Computed values

## β-Si3N4(0001) functionalized with NH2 at 6.0/nm² and NH at 6.0/nm², band of the antisymmetric C-H stretch of CH3 bonded to C (4 modes per cell) at the reacting site after the step N-H* + Hf(MeCp)2Me(OMe) → N-Hf(MeCp)2(OMe)* + CH4, cell area 1.5 nm²
PBEsol results
remark: the product may have lower forms
average length of the stretching bonds: 1.103 angstrom

## CuAu-ordered GaAlAs2 [P-4m2], fluorine substituting for arsenic, ordered alloy
r2SCAN results
Q_Bader(F), q = +2: -0.97 e
Q_Bader(F), q = 0: -1.00 e
Q_Bader(F), q = -2: -1.00 e

## CaIn2 [P63/mmc], r²SCAN geometry
HSE06 + Boltzmann transport with a constant relaxation time results
remark: the same calculation in r2SCAN missed its lab check on Hall coefficients for a constant mean free path; the mean Hall coefficient's sign depends on the scattering that is assumed; so anisotropic that a polycrystal's value can lie far from the mean
ordinary low-field Hall coefficient RH for B ∥ a at 295 K (negative for electrons): 46.3 ×10⁻¹⁰ m³/C
weak-field ordinary Hall constant at 295 K for a c-axis field (positive if hole-like): 14.6 ×10⁻¹⁰ m³/C
low-field ordinary Hall constant at 295 K, averaged over field directions (positive if hole-like): 35.7 ×10⁻¹⁰ m³/C

## polar Pca2_1 Hf0.5Zr0.5O2(001) slab between the (110) faces of two molybdenum electrodes shorted together, 8 cation planes thick, ordered alloy, bcc Mo strained to fit the film, abrupt single-domain model, polarization counted from cubic fluorite, with Nb in place of all the outermost cations and 1/2 O added for each outermost cation at its top interface, polarized toward the top interface
RPBE on r²SCAN+rVV10 geometries results
remark: not checked against measurements
through-thickness electric field in the film (positive along P, negative against it): -0.1 MV/cm

## β-Ga2O3, gallium vacancy neighboring titanium substituting for gallium, at the energy minimum of the migration path
HSE06 results
remark: not checked against measurements
lowest of the three principal elastic dipole components, charge -2, Fermi level pinned to the VBM (positive = lattice dilation): -8.1 eV
median eigenvalue of Pij for q = -2 and EF = Ev (positive = lattice expansion): 6.5 eV
highest elastic dipole principal value for the defect with charge -2, Fermi level at the top of the valence band (expansion positive): 9.3 eV

## pair of neutral Be and In atoms in vacuum, ΔE = E_pair − ΣE_atom, lowest electronic state identified
scalar-relativistic CCSD(T) results
remark: not checked against measurements
pair interaction energy at an interatomic distance of 0.4 Å: 794.1 eV
pair interaction energy at an interatomic distance of 0.45 Å: 583.7 eV
pair interaction energy at an interatomic distance of 0.5 Å: 442.2 eV
pair interaction energy at an interatomic distance of 0.6 Å: 267.5 eV
pair interaction energy at an interatomic distance of 0.7 Å: 161.6 eV
pair interaction energy at an interatomic distance of 0.8 Å: 98.94 eV

## Zn-V co-doped h-BN-like AlN (8.33% Zn, 4.17% V of cation sites), constrained to be planar, relaxed lattice parameters and positions (zero stress), one Al42Zn4V2N48 SQS, no configurational averaging
r2SCAN results
remark: the same calculation in HSE06 missed its lab check
computed band-gap energy (counting any defect levels): 0.62 eV

## SiH3SiH adsorbed on Ru/Si-terminated CsCl-type RuSi(110)
rev-vdW-DF2 results
remark: a bond is so stretched that an adsorbate may be little more than its pieces
total net Bader charge summed over the adsorbate atoms: 0.52 e
work function change upon adsorption at one adsorbate per 0.97 nm²: -0.29 eV
top harmonic vibrational frequency of the adsorbed species: 2110 cm^-1

## surface reaction CHNH* → CH* + NH* on the N termination of ε-phase TaN(10-11)
r²SCAN+rVV10//rev-vdW-DF2 results
remark: the same calculation in rev-vdW-DF2 missed its lab check
forward activation barrier from the adsorbed reactant: 1.78 eV

## CuAl2 [I4/mcm], gold substituting for copper
PBEsol on r²SCAN geometries results
remark: not checked against measurements
dissolution energy of Au with elemental bulk Au and Cu as reference states: -0.15 eV

## gas-phase reaction W(CO)5(NH3) → W(CO)5 + NH3
a collision-limit estimate on CCSD(T)//PBE0-D3(BJ) results
remark: not checked against measurements
common logarithm of an upper bound on the high-pressure-limit rate constant in s⁻¹ at 200 °C: 2.4
common logarithm of an upper bound on the high-pressure-limit rate constant in s⁻¹ at 300 °C: 5.1
common logarithm of an upper bound on the high-pressure-limit rate constant in s⁻¹ at 400 °C: 6.9

## Cu segregating to the (21-31) twin boundary of hexagonal close-packed Ru, one segregated atom for every 0.93 nm² of boundary
r2SCAN results
remark: this method missed its lab check
segregation energy at the most stable site, relative to a substitutional site in bulk Ru (negative = favorable segregation): -0.70 eV

## amorphous InGaZnO4 cooled from the melt at 270 K/ps, Zn atom (neighbours O at 1.99, 2.00, 2.05 and 2.05 Å; nearest metal Zn at 2.94 Å), pristine, quenched model 4
HSE06 ΔSCF on r²SCAN geometries results
remark: not checked against measurements; a learned potential made the glass
XPS chemical shift ΔEb of the Zn 2p level relative to its mean in the defect-free film: 0.10 eV

## gas-phase reaction e + GeF3Cl → GeF3 + Cl⁺ + 2e
B2GP-PLYP-D3(BJ)//ωB97X-D3(BJ) results
remark: not checked against measurements
0 K thermochemical limit for the reaction: 16.86 eV

## Zn-Nb co-doped h-BN-like GaN (25% Zn, 12.5% Nb of cation sites), constrained to be planar, relaxed lattice parameters and positions (zero stress), one Ga30Zn12Nb6N48 SQS, no configurational averaging
HSE06 on r²SCAN+rVV10 geometries results
remark: this method missed its lab check
computed band-gap energy (counting any defect levels): 2.05 eV

## a parallel bilayer of MoS2 midway between AbA BcB and AbA CaC stacking, under a vertical pressure of 4 GPa, sites lettered from the bottom, anions in capitals
optB86b-vdW results
remark: not checked against measurements; sensitive to the choice of valence shells
energy (enthalpy) difference with respect to the AbA BcB configuration: 38.54 meV per unit cell
interlayer spacing d (between the facing atomic planes): 2.810 angstrom

## amorphous In-Zn-O with In:Zn = 1:2, 48 Zn atoms, pristine, quenched model 2
HSE06 on r²SCAN geometries results
remark: such values missed their lab check; a learned potential made the glass
mean absolute ⁶⁷Zn quadrupolar coupling constant C_Q over all sites: 22.6 MHz
average magnitude of C_Q(⁶⁷Zn) for the 39 Zn atoms bonded to 4 O: 22.8 MHz
average magnitude of C_Q(⁶⁷Zn) for the 7 Zn atoms bonded to 5 O: 13.7 MHz

## amorphous TiO2 with 4.1 OH per nm², reaction [C6H6N]* + TiCl4 → Cl* + [C6H6N]TiCl3 at a full inhibitor layer of aniline (bound by aniline + OH* → C6H6N* + H2O; 2.7 per nm²), 1.46 nm² cell, gas at 10 Pa
transition-state theory on optB88-vdW//r²SCAN+rVV10 results
remark: not checked against measurements; a lower path may exist; from a constrained structure, not a true saddle; one patch of a glass that a learned potential made; the products lie above the transition state; the top may be a constrained point on the way into the layer; with estimated vibrations
log10 of the surface reaction rate constant relative to the adsorbed state, k in s⁻¹, T = 250 °C: 0.0

## α-quartz SiO2, silicon vacancy, total magnetic moment 1 μB for q = -1 and 0 μB for q = -2, metastable configuration at q = -1
HSE06 results
remark: one charge is never the lowest (negative U); such values missed their lab check
reorganization energy in charge state -1, from the optimized geometry of charge state -2: 1.34 eV
S (q = -1, from the q = -2 geometry): 29
effective mode energy in charge state -1, one-dimensional -1/-2 configuration coordinate: 39 meV
reorganization energy in charge state -2, from the optimized geometry of charge state -1: 1.41 eV
S (q = -2, from the q = -1 geometry): 28
effective mode energy in charge state -2, one-dimensional -1/-2 configuration coordinate: 43 meV

## Ba3Pb5 [Cmcm], r²SCAN meta-GGA geometry, axes labelled c, a, b from longest to shortest
LAK + Boltzmann transport with a constant relaxation time results
remark: the same calculation in r2SCAN missed its lab check on Hall coefficients for a constant mean free path
ordinary low-field Hall coefficient RH for B ∥ a at 295 K (negative for electrons): 8.05 ×10⁻¹⁰ m³/C
ordinary Hall effect (OHE) coefficient in a weak b-axis magnetic field at 295 K (negative for electrons): 12.3 ×10⁻¹⁰ m³/C
weak-field ordinary Hall constant at 295 K for a c-axis field (positive if hole-like): -2.75 ×10⁻¹⁰ m³/C
low-field ordinary Hall constant at 295 K, averaged over field directions (positive if hole-like): 5.86 ×10⁻¹⁰ m³/C

## AlH(CH3)2Br* dissociation to AlH(CH3)Br* + CH3* on Al3Ta(110)-Al
rev-vdW-DF2 results
remark: this method puts whole depositions too far uphill
reaction energy E_rxn, non-interacting separate adsorbates: -0.37 eV

## reaction 11/4 IrSi(s) + IrF6(g) → 5/4 Ir3Si(s) + 3/2 SiF4(g)
rev-vdW-DF2 results
remark: this method missed its lab check, putting depositions too far uphill
reaction energy (electronic): -11.57 eV
Gibbs free energy of reaction at 200 °C and 1 bar partial pressure of each gas: -11.83 eV
Gibbs free energy of reaction at 300 °C and 1 bar partial pressure of each gas: -11.89 eV
Gibbs free energy of reaction at 400 °C and 1 bar partial pressure of each gas: -11.94 eV

## Ir(111) slab with a p(2×2) array of O adatoms in threefold fcc positions (¼ monolayer), N atom (in C6H14NSi; bonded to 2 C and Si) of reacted SiH3(NiPr2) (split into C6H14NSi (on Ir and O), 2 × H (on Ir) and OH (with O from the slab, with no bond to the surface)), surface concentration Γ = 0.98 nm⁻²
PBEsol ΔSCF on r²SCAN+rVV10 geometries results
remark: not checked against measurements; other products may be lower
vacuum-referenced N 1s BE shift (adsorbate-free substrate's work function added) from the gas-phase SiH3(NiPr2) value for N with bonds to 2 C and Si: -0.52 eV

## one Sb atom on free-standing monolayer 1H-NbS2 with one S vacancy in the upper face, where it lands from below
rev-vdW-DF2 results
remark: the same calculation in r2SCAN+rVV10 missed its lab check
vertical displacement from the sheet midplane, upward positive: -2.24 angstrom